Q: What does PBEsol ΔSCF on r2SCAN+rVV10 geometries give for a Se atom (bonded to 2 H, and to Ti of the surface) of intact adsorbed H2Se on pristine (001) facet of C54-type TiSi$_2$ (0.64 nm⁻² coverage) (remark: not checked against measurements; the thin slab distorts; the surface is metastable, as it has a lower form; at best metastable, as a reacted form is lower)?
A: The Se 3d5/2 BE shift from Se with 2 bonded H neighbors in H$_2$Se vapor (WF of the adsorbate-free surface added) is -2.17 eV.